{"compound": "pristine rutile SnO₂(110)", "system": "etch step *Sn + *OH + HBr(g) → *Sn-Br + H2O(g) (HBr turning OH into H2O; once the site has reacted with 1 HBr), computational cell spanning 1.29 nm² in the surface plane", "method": "RPBE//r2SCAN+rVV10", "remark": "not checked against measurements; sensitive to the slab's thickness", "reaction energy (from the separated reactants to the separated products) [eV]": 0.85, "reaction energy (from the separated reactants to the separated products, at the best site found) [eV]": 0.18, "reaction energy (from the separated reactants to the adsorbed products, before desorption) [eV]": -0.50}
{"compound": "(110) CuCl surface", "system": "ligand transfer Cl* + HI → I* + HCl, which hands I to a top Cu atom (originally bonded to 3 Cl), simulation cell with a 1.60 nm² cross-section parallel to the surface", "method": "RPBE//r2SCAN+rVV10", "remark": "not checked against measurements; the whole slab distorted, so it may not be the real surface", "adsorption energy before reaction (negative if bound) [eV]": 0.11, "reaction energy (from the separated reactants to the separated products) [eV]": -0.34, "reaction energy (from the separated reactants to the adsorbed products, before desorption) [eV]": 0.26, "reaction energy (from the separated reactants to the separated products, in the surface's lowest form found) [eV]": -0.48}
{"compound": "loss of one H atom from adsorbed CH₃C(O)₂CHC(CH₂)O to the Rh(100) surface, leaving CH₃C(O)₂CHC(CH)O* and H*", "method": "RPBE//rev-vdW-DF2", "remark": "not checked against measurements", "reaction energy (each species adsorbed separately) [eV]": 0.29}
{"compound": "m-ZrO₂", "system": "Ag incorporated on the Zr sublattice, charge -2, spin 1/2, about C1 symmetry, nucleus: Zr with 7 O at 1.99 to 2.28 Å, 3.71 Å from the atom with the most spin", "method": "r2SCAN on HSE06 geometries", "net spin on the atom (in its Voronoi cell) [electrons]": 0.005}
{"compound": "bond-breaking step that turns adsorbed CH₂CN into adsorbed CHCN plus hydrogen adatom on Al/Ru-terminated RuAl(110)", "method": "harmonic transition-state theory on optB88-vdW//rev-vdW-DF2", "remark": "the same calculation in rev-vdW-DF2 missed its lab check on barriers", "log10 of the forward rate constant in s⁻¹ (200 °C)": 4.5, "log10 of the forward rate constant in s⁻¹ (300 °C)": 6.0, "log10 of the forward rate constant in s⁻¹ (400 °C)": 7.1, "log10 of the backward rate constant in s⁻¹ (300 °C, per site at unit coverages)": 7.3}
{"compound": "AlH(CH₃) on the Al-terminated CuAl₂(001) slab (θ phase, initial I adatom density 6.8 per nm²)", "system": "1.46 nm² of surface per periodic cell", "method": "rev-vdW-DF2", "remark": "the surface itself rearranges", "net Bader charge on the adsorbate [e]": 0.62, "work function change on adsorption [eV]": -0.22, "highest harmonic wavenumber of the adsorbate [cm-1]": 3027}
{"compound": "rock-salt MgO with 2 Zr for Mg and 4 Li for Mg in 16 formula units", "system": "lowest arrangement found, stress-free, space group C2/m, pseudocubic axes a ≤ b ≤ c, single domain at 0 K and fixed strain", "method": "PBEsol", "remark": "the same calculation in r2SCAN+rVV10 missed its lab check; r2SCAN+rVV10 misses the rise in permittivity seen in real (Be,Mg)O films", "mean static permittivity": 14.3, "static permittivity along a": 14.5, "static permittivity along b": 14.2, "static permittivity along c": 14.2}
{"compound": "cubic GaSb", "space_group": "F-43m, #216", "system": "recoiling Sb atom, primary knock-on atom with 4 bonds to Ga, given 14.3 eV of kinetic energy along [-0.2 -1 -0.57], 29° from head-on with a bonded neighbor, aimed 1.3 Å wide of the Ga atom 2.3 Å ahead, one 144-atom simulation at 0 K", "method": "r2SCAN molecular dynamics", "number of vacant Ga sites left": 1, "number of vacant Sb sites left": 0.00, "number of atoms left out of place (interstitial, shifted or on another element's site)": 1, "number of atoms that took a like atom's site": 0.00, "final distance of the struck atom from its site [Å]": 0.3}
{"compound": "a Ge vacancy near the interface of HfO2/SiO2 on Si0.75Ge0.25(001) strained to Si", "system": "3.1 Å into the Si0.75Ge0.25 from interface 4, the lower (001) face of Si0.75Ge0.25 against SiO2, at a site bonded to 2 Ge + 2 Si", "method": "HSE06", "remark": "one site in one model", "net spin moment (charge state -2) [μB]": 0.00, "shortest distance across the vacancy, Si-Ge (charge state -2) [Å]": 2.65}
{"compound": "Si3Ge (P-4m2) with N on 0.521% of the Si sites (1.9×10²⁰ cm⁻³)", "system": "ordered alloy, periodic array of neutral dopants, site beside 4 Si, at the undoped r2SCAN lattice, site symmetry m, no spin-orbit coupling", "method": "TASK on r2SCAN geometries", "remark": "not checked against measurements", "share of the conduction band edge on N [%]": 0.0, "spin splitting of the conduction band edge (minority minus majority) [eV]": 0.006}
{"compound": "hydroxylated α-cristobalite SiO₂(101) (single silanols, 4.9 OH/nm²)", "system": "band of the Si-O stretch of OH bonded to Si (mixed with the motion of the slab's own bonds; 2 modes per cell) at the reacting site before the step O-HfI3* + NH3 → O-HfI2(NH2)* + HI (earlier: HfI4 binds at O-H and loses I as HI), cell covering 1.6 square nanometres", "method": "PBEsol", "remark": "not checked against measurements", "infrared intensity (per cell, field normal to the surface) [km/mol]": 16}
{"compound": "gaseous SnHF", "system": "name: fluorohydridotin", "method": "binary-encounter-Bethe (BEB) theory on G0W0 levels//ωB97X-D3(BJ)", "remark": "not checked against measurements", "electron-impact ionization rate coefficient (Maxwellian electrons, kT = 2 eV) [m³/s]": 2.3e-16, "electron-impact ionization rate coefficient (Maxwellian electrons, kT = 3 eV) [m³/s]": 1.6e-15, "electron-impact ionization rate coefficient (Maxwellian electrons, kT = 5 eV) [m³/s]": 9.4e-15, "electron-impact ionization rate coefficient (Maxwellian electrons, kT = 10 eV) [m³/s]": 4.4e-14}
{"compound": "Hf-site Ga near the a-HfO₂/a-InGaZnO₄ interface", "system": "z = 0.6 Å into a-HfO₂ (z = 0 at interface 2), bonding neighbors: 8 O", "method": "HSE06", "remark": "one site in one model; a metastable level; involves a charge at which the stack's own anions bond to each other; this method missed its lab check; includes rebonding", "mass-weighted displacement ΔQ between the charge states (+1/0) [amu^½ Å]": 8.9}
{"compound": "amorphous indium gallium oxide with an atomic In:Ga ratio of 1:2", "system": "O atom (bonded to 3 Ga; 3.31 Å from the defect) at an O vacancy holding two H (charge +2; as one H on metal and a hydroxyl; the missing O was bonded to 2 In and 1 Ga; nearest metals Ga at 1.9 Å, In at 2.3 Å, In at 2.4 Å, In at 3.4 Å and Ga at 3.5 Å)", "method": "LAK on r2SCAN geometries", "remark": "such values missed their lab check; a learned potential made the glass; includes a lasting rearrangement of the glass", "quadrupole coupling C_Q of ¹⁷O [MHz]": 6.17}
{"compound": "trigonal Ta₂N", "space_group": "P-31m, #162", "system": "B in an interstitial position, other low-energy position, B in place of a host N pushed off-site, B neighbors Ta ×6 and N ×1, B offset 0.13 Å from the nearest regular N lattice site", "method": "RPBE on rescaled r2SCAN geometries", "remark": "not checked against measurements; the lowest interstitial has a host atom off its site, which may take a high barrier to reach", "relative energy (above r2SCAN's most stable site, which has B next to 6 Ta, host N displaced off the lattice sites; without zero-point energy) [eV]": 0.07}
{"compound": "bond-breaking step that turns adsorbed SiI₂CH₂CHCH₂ into adsorbed SiICH₂CHCH₂ plus iodine adatom on Co/Si-terminated CoSi₂(110)", "method": "harmonic transition-state theory on r2SCAN+rVV10//rev-vdW-DF2", "remark": "the same calculation in rev-vdW-DF2 missed its lab check on barriers; the surface itself rearranges", "log10 of the backward rate constant in s⁻¹ (300 °C, per site at unit coverages)": 10.0}